First-principles data

Crystal & Space group & System & expt. & Theory & Remark & γ_surf [J m⁻²] \\
\hline
ThCr2Si2-type Ir2YSi2 & - & (1 0 0) surface, 6.0 Å thick layer & - & PBE & doubtful: it includes the strain energy of another functional's geometry & 2.03 \\
AlBN2 & Cm & (0 1 0) surface, 6.8 Å thick layer & - & PBE & - & 1.40 \\
NiCu5 & C2/m & (100) surface, 6.1 Å film & - & LDA & doubtful: it includes the strain energy of another functional's geometry & 1.90 \\
NiAs-type vanadium monophosphide & - & (11-20) surface, 12.4 Å thick layer & - & rev-vdW-DF2 & doubtful: it includes the strain energy of another functional's geometry & 2.28 \\
Zn4CdSe3Te2 & R3m & (11-20) surface, 6.2 Å thick layer & - & PET-OMAD-S+D3(BJ) (machine-learned potential) & - & 0.54 \\
FeCo & C2/m & (1 0 0) surface, 12.7 Å thick layer & - & PBE & - & 2.54 \\
TiZrN2 & P-6m2 & (11-20) surface, 7.6 Å thick layer & - & PBEsol & - & 2.80 \\
ZnGeN2 (zinc germanium dinitride) & R3m & (11-20) surface, 6.4 Å thick layer & - & r2SCAN & - & 1.33 \\
Au2Cu3 & C2/m & (001) surface, 11.1 Å film & Cu0.6Au0.4 (alloy): mean surface energy 0.93 J/m² (1123 K) & PW91 & doubtful: it includes the strain energy of another functional's geometry & 1.42 \\
Ni2CoSi6 & I4/mmm & (1 0 0) surface, 3.8 Å thick layer & - & PBE & - & 1.40 \\
RuO2 & I41/amd & (110) surface, 5.4 Å film & - & MACE-MPA-0 (machine-learned potential) & - & 1.19 \\
Pd2YSb2 & P4/nmm & (1 0 0) surface, 4.5 Å thick layer & - & PET-MAD-S 1.6 (machine-learned potential) & - & 0.65 \\